LC-ωPBE-D3(BJ)/SMD//B3LYP-D4 predicts that the aqueous cleavage of the Si-O bond of SiF3-OSiH3 (a cluster model of SiO2) by OH⁻ (6 further explicit waters, etchant at 1 mol/L, associative path) (remark: this method missed its lab check) has a relative Gibbs energy of transition state 5 (Si–O scission, 25 °C, separated reactants = 0) of -34.1 kJ/mol and a relative free energy of the product complex (PC) at 25 °C, with the sum of the isolated reactants set to zero of -64.9 kJ/mol.
DD-r2SCAN gives F on O's site next to La on Hf's site in HfO2 [Pca21] (in its lowest form at each charge) (remark: not checked against measurements) a (0/-2) thermodynamic transition level above the valence band edge of 6.01 eV, a pressure coefficient of the (0/-2) transition level relative to the valence band maximum of 9 meV/GPa and a pressure coefficient of the energy separation from the (0/-2) level up to the CBM of 3 meV/GPa.
RPBE gives Bi at the Σ11 (332)[1-10] symmetric tilt grain boundary in fcc Cu (one solute atom per 1.20 nm²) (remark: only its sign in r2SCAN was checked against measurements) a free-surface minus interface segregation energy per solute atom (Rice-Wang, negative = embrittling), with the solute at its as-cleaved surface site of -1.15 eV.
DFT-r2SCAN predicts that the Mo-F pair (Mo on Ru's site and F off-centre on a vacant Ru site) in Ru [P63/mmc] (96-site supercell) (remark: this method missed its lab check on indium's pairs in Cu and Ag; may include binding to the vacancy beside F; the interaction reaches far, so further shells and periodic images may matter) has a binding energy (most stable structure identified, positive for attraction and negative for repulsion) of 0.458 eV.
r2SCAN on HSE06 geometries predicts that a substitutional Ge impurity complexed with a substitutional Mg impurity in cubic diamond (carbon) (charge -1, spin 1/2, about Cs symmetry, nucleus: Ge with 4 C at 1.86 to 2.01 Å and 1 Mg at 2.25 Å, part of the defect, 2.01 Å from the atom with the most spin) has a nuclear quadrupole coupling constant CQ of ⁷³Ge of -36.5 MHz and a Voronoi spin population of the atom of 0.012 electrons.
DFT-HSE06 gives a substitutional Nb impurity at the Zr site complexed with the O self-interstitial in monoclinic zirconium dioxide (charge -2, spin 1/2, about C1 symmetry, nucleus: O with 2 Zr at 2.03 to 2.13 Å and 1 Nb at 2.06 Å, 2.06 Å from the atom with the most spin) a smallest-magnitude principal value of the ¹⁷O hyperfine tensor of -5.29 MHz, an intermediate-magnitude principal value of the ¹⁷O hyperfine tensor of 7.07 MHz, a ¹⁷O A-tensor eigenvalue of largest magnitude of 7.41 MHz and a core-polarization contribution to the ¹⁷O isotropic hyperfine coupling constant of 1.69 MHz.
TASK predicts that substitutional zinc (Zn_Hf) near the interface in an amorphous HfO2-on-InGaZn4O7 stack, both layers amorphous (z = 2.5 Å into a-HfO2 (z = 0 at interface 1), bonding neighbors: 7 O) (remark: one site in one model; involves a charge at which the stack's own anions bond to each other; not converged with the cell's size; the same calculation in HSE06 missed its lab check) has an effective U for charge state +1 of -0.75 eV.
ωB97X-D3(BJ) predicts that the gas-phase ligand exchange SnCl4 + SiH(CH3)3 → SnHCl3 + SiCl(CH3)3 has a R_Sn–Cl (reacting bond in reactant 1) of 2.28 angstrom, a Mayer bond order of the reacting Sn-Cl bond in the first reactant of 1.04, a Hirshfeld charge of Sn in the first reactant of 0.56 e, a d(Si–H) of the reacting bond in the second reactant of 1.49 angstrom, a Si–H Mayer bond order in the second reactant (reacting bond) of 0.94 and a Hirshfeld charge on Si in the second reactant of 0.36 e.